Calculated properties

At the PET-OMAD-S+D3(BJ) (machine-learned potential) level, WSeTe (P63mc, No. 186) shows a volume of 20.7 Å³/atom.